DFT results

compound & space group & case & functional & remark & result \\
\hline
amorphous WO3 with 4.1 OH per nm² (a model of tungsten's native oxide) & - & reaction [C2H3O2]* + Ru(EtCp)2 → EtCp* + [C2H3O2]Ru(EtCp) (Ru(EtCp)2 = bis(ethylcyclopentadienyl)ruthenium) at a full inhibitor layer of acetic acid (bound by AcOH + OH* → C2H3O2* + H2O; 3.4 per nm²), 1.46 nm² cell & r²SCAN+rVV10 & not checked against measurements; from a constrained structure, not a true saddle; one patch of a glass that a learned potential made & E$_{TS}$ − E(separated reactants) 2.11 eV; reaction barrier from the adsorbed state 3.01 eV \\
Σ35 (513)[11-2] symmetric tilt grain boundary in fluorite CoSi2 & - & - & RPBE & not checked against measurements; may include another fault beside the boundary; a lower structure may exist & work of separation, W$_{sep}$ 2.40 J/m^2 \\
IrSi(011) (axes b < a < c), Si-terminated, with an atomic H adlayer & - & 1.57 nm² cell & rev-vdW-DF2 & the thin slab's top layer has slid & Φ at 15.3 adsorbates per nm² 4.94 eV; average Bader charge per adsorbate at a coverage of 15.3 nm⁻² -0.26 e \\
a-InGaZnO (In:Ga:Zn = 1:1:2) & - & O atom (neighbours Ga at 1.80 Å (which has 4 O), Zn at 1.87 Å (4 O), In at 2.14 Å (6 O)), defect-free, quenched sample 4 & LAK ΔSCF on r²SCAN geometries & not checked against measurements; a learned potential made the glass & O 1s binding energy relative to the average for oxygen in the defect-free film 0.23 eV \\
a-InGaZnO$_4$ & - & O atom (bonded to 1 Ga and 3 Zn; 3.35 Å from the defect) at an O vacancy (charge +2; the missing O was bonded to 3 In and 1 Zn; nearest metals In at 2.2 Å, In at 2.4 Å, Zn at 2.5 Å, In at 2.5 Å and Zn at 3.1 Å) & DFT (r2SCAN) & not checked against measurements; a learned potential made the glass; without the cell's charged background, about 0.2 eV higher per unit of positive charge; with the core hole its sign may differ & initial-state contribution to the O 1s binding energy shift from the average over O atoms in the defect-free film 0.43 eV; O 1s binding energy shift in the initial-state approximation, relative to the same atom without the defect -0.01 eV \\
amorphous oxide of In and Zn in the atomic ratio 1:3 & - & In atom (bonded to 6 O; 3.65 Å from the defect) at an O vacancy holding one H (charge -1; as H on metal; the missing O was bonded to 2 In and 2 Zn; nearest metals Zn at 1.8 Å, In at 2.0 Å, In at 2.3 Å, Zn at 2.4 Å and Zn at 3.3 Å) & DFT (r2SCAN) & not checked against measurements; a learned potential made the glass; it may ionize in a larger cell; metals trap two of the electrons, and in HSE06 such forms are almost never as stable as charge +1; without the cell's charged background, about 0.2 eV higher per unit of positive charge; with the core hole its sign may differ & initial-state contribution to the In 1s binding energy shift from the average over In atoms in the defect-free film 0.40 eV; In 1s binding energy shift in the initial-state approximation, relative to the same atom without the defect 0.06 eV \\
pair of neutral Ti and Mo atoms in vacuum & - & lowest electronic state found, head-on collision, by centre-of-mass energy & scalar-relativistic MP2 & not checked against measurements & distance of closest approach r$_0$ at E = 100 eV 0.998 Å; distance of closest approach r$_0$ at E = 300 eV 0.798 Å; distance of closest approach r$_0$ at E = 1000 eV 0.580 Å; distance of closest approach r$_0$ at E = 3000 eV 0.3991 Å \\
the gas-phase abstraction AlH(CH3)2 + NH2 → AlH(CH2)(CH3) + NH3 & - & - & ωB97X-D3(BJ) & - & ΔS‡ (298 K, 1 bar, doublet path, vs. separated reactants) -157.9 J/(mol K); change in zero-point energy on going from the free reactants to the doublet transition state 4.7 kJ mol⁻¹ \\
GaN(10-10), with one NH2 on each top Ga and one H on each top N & - & Hf atom (in Cl3Hf; bonded to 3 Cl, and to 2 N of the surface) of the adsorbed product of the step N-H* + HfCl4 → N-HfCl3* + HCl, coverage 1.01 per nm² & PBEsol ΔSCF on r²SCAN+rVV10 geometries & its lab check passed, but had no case like this; its calibration, in a metal, may not carry over; the product may have lower forms; less sure for a transition metal in a compound & Hf 4f7/2 binding energy (referenced to the vacuum level of the adsorbate-free surface, calibrated to one measured line) 20.15 eV \\
orthorhombic HfO$_2$(100)/amorphous Al$_2$O$_3$ stack & - & O atom (bonded to 4 Al at 1.78 to 2.03 Å; 1.5 Å into the amorphous Al2O3 from the interface) in a stack & PBEsol ΔSCF on HSE06 geometries & atoms' shifts narrowly missed their lab check; one small model of the interface; the band offset between the layers probably has the wrong sign & O 1s BE shift (vs. mean line inside orthorhombic HfO$_2$) 0.45 eV; initial-state part of the O 1s shift (relative to the mean line inside the orthorhombic HfO2) -0.33 eV; final-state (screening) part of the O 1s shift (relative to the mean line inside the orthorhombic HfO2) 0.78 eV \\
cyclo-[CCHCHCHCH] on Al-terminated RuAl(100) & - & - & RPBE//rev-vdW-DF2 & the same calculation in rev-vdW-DF2 missed its lab check & formation energy ΔE$_f$ with respect to gaseous CH$_4$ and H$_2$ 6.59 eV \\
bare Mo(110) & - & MoF6 adsorbed, 1.12 nm² cell & RPBE//r²SCAN+rVV10 & not checked against measurements & adsorption energy for molecular (undissociated) adsorption, negative if favorable -1.41 eV \\
surface reaction CF$_3$C(O)CC(CF$_3$)O_ads → CF$_2$C(O)CC(CF$_3$)O_ads + F_ads on single-crystal Ir(211) & - & - & optB88-vdW//rev-vdW-DF2 & the same calculation in rev-vdW-DF2 missed its lab check & reaction barrier measured from the adsorbed reactant 0.84 eV \\
second intermediate in the aqueous cleavage of the Si-O bond of Si(OH)2F-OSi(OH)3 (a cluster model of SiO2) by water (helped by NH4⁺) & - & 3 further explicit waters, etchant at 1 mol/L, associative path; at this point: adduct & ωB97M-V/SMD//B3LYP-D4 & - & bond order (Wiberg) of the Si–O linkage to the departing fragment 0.54; q$_{IAO}$(central Si) 1.91 e; IAO partial charge of the leaving oxygen atom -1.04 e \\
reaction SiN* → N* + Si* on Ru/Si-terminated CsCl-type RuSi(110) & - & - & harmonic transition-state theory on optB88-vdW//rev-vdW-DF2 & the same calculation in rev-vdW-DF2 missed its lab check on barriers; the saddle has no imaginary mode on a rigid slab & decadic logarithm of the forward rate coefficient in s⁻¹ at 200 °C 0.2; decadic logarithm of the forward rate coefficient in s⁻¹ at 300 °C 2.4; decadic logarithm of the forward rate coefficient in s⁻¹ at 400 °C 3.9; log10 of the site-normalized backward rate constant in s⁻¹ at unit coverages, 300 °C 8.7 \\
zinc-blende InAs & F-43m & Ti on In's site, charge +1, no free-carrier scattering, 1e20 defects/cm³ & r²SCAN + T-matrix and Boltzmann transport & this method missed its lab check on dopants that give free carriers; the defect's scattering is probably a little low; the host's gap nearly or wholly closes in this functional & κ$_{ph}$ at T = 200 K 22.6 W m-1 K-1; κ$_{ph}$ at T = 400 K 12.2 W m-1 K-1; κ$_{ph}$ at T = 600 K 8.10 W m-1 K-1 \\